Computed values

| Formula | Space group | Case | Method | Remark | On-site force constant of O (softest direction) [eV/Å²] | On-site force constant of O (intermediate direction) [eV/Å²] | On-site force constant of O (stiffest direction) [eV/Å²] |
|---|---|---|---|---|---|---|---|
| wurtzite InN | P63mc | interstitial O, charge +1, 1 unpaired electron | PBEsol | from a small supercell, whose images affect the defect strongly; the host's gap nearly or wholly closes in this functional; rough, as an atom is too loosely held to be harmonic | 1.7 | 10.9 | 34.5 |